Calculated properties

formula & symmetry & theory & remark & highest Γ-point phonon frequency [cm⁻¹] \\
\hline
Cd7HgSe6Te2 & Amm2 & Stillinger-Weber (force field) & without LO-TO splitting & 249 \\